Calculated properties

[r²SCAN] HfTi2AlN in Cmcm, (011) surface: vacuum work function = 3.8 eV
[r²SCAN] Pr2NiIr3 in R-3m, no. 166, (20-25)-oriented surface, no spin: vacuum work function = 3.3 eV